Calculated properties

We ran PBEsol on Ti diffusion in the Σ9 symmetric tilt grain boundary of fcc Al with (221) boundary plane and [1-10] tilt axis (remark: the same calculation in r2SCAN missed its lab check) and found that its Ti–V pair migration energy along [1-10] (Al sites) is 1.22 eV, its Ti–V pair migration energy along [11-4] (Al sites) is 1.22 eV, its migration energy of the Ti interstitial or interstitialcy along [1-10] is 0.68 eV and its migration energy of the Ti interstitial or interstitialcy along [11-4] is 1.00 eV.